formula  space group  functional  remark  ΔEf [eV per atom]
WAl  I4_1/amd  MACE-MPA-0 (machine-learned potential)  -  0.3
C6Br3I3  C2/c  r²SCAN+D3(BJ)  -  0.1
δ-Ni5Ga3  -  HSE06 hybrid DFT  -  -0.4
MgZrAg  P4/nmm  PET-OMat-S (machine-learned potential)  -  -0.2
AgZnTe2  I-42d  GGA-PBEsol  -  -0.1
In2AlN2P  P3m1  GGA-PBEsol  -  -0.2
V6Cr5Zn  Immm  HSE06 hybrid DFT  doubtful: it includes the strain energy of another functional's geometry  0.4
NaGeP  R3m  GGA-PBEsol  -  -0.3
MoReS4  P-6m2  MACE-MPA-0 (machine-learned potential)  doubtful: it includes the strain energy of another functional's geometry  -0.6
Mn12Si5  R32  BEEF-vdW  doubtful: it includes the strain energy of another functional's geometry  -0.3
NiIr2Se4  C2/m  SevenNet-l3i5 (machine-learned potential)  -  -0.2
ScGa6As7  R3m  GGA-PBEsol  -  -0.4
PtNiGeSi  Pm  SevenNet-0 (machine-learned potential)  -  -0.5
AgIn3P2Te2  P-4m2  N12  -  -0.2
Hf2ZnAl  P4/mmm  r2SCAN meta-GGA  -  -0.3
TlGaSeTe  P-6m2  optB88-vdW  -  -0.2
NaLi2AcBi2  P-3m1  r2SCAN meta-GGA  -  -0.9
NbRuCoAl  F-43m  RPA@PBEsol  doubtful: it includes the strain energy of another functional's geometry  -0.5
Cr8Ir  I4/mmm  r2SCAN meta-GGA  doubtful: the reference from which the result counts may be unsound  0.3
Al6TeO12  R-3  r2SCAN meta-GGA  -  -2.8
CrRh  Pmma  LAK  doubtful: it includes the strain energy of another functional's geometry  0.3
HfSb  P6_3/mmc  PET-OMat-S (machine-learned potential)  -  -0.4
C22F14  C2/m  rVV10  -  -0.6
HgZn2S2Se  R3m  HSE06 hybrid DFT  -  -0.7